First-principles data

We ran r2SCAN on complex of one oxygen vacancy and 2 fluorine atoms near the a-SiO₂/a-InGaZnO₄ interface (2.2 Å into the amorphous InGaZnO4 from interface 2) (remark: one site in one model; the defect moves or rebonds away from this site; an unsure charge correction; a lower structure may be missing; not checked against measurements) and found that its E_bind(2 F) referenced to free atoms, positive for binding, at EF = EV of a-InGaZnO₄ is 6.23 eV, its passivation energy gain relative to 2 free F atoms (positive = bound), for a midgap Fermi level in a-InGaZnO₄ is 7.74 eV and its total detachment energy of 2 F to free atoms, Fermi level at the conduction band edge of amorphous InGaZnO₄ is 9.25 eV.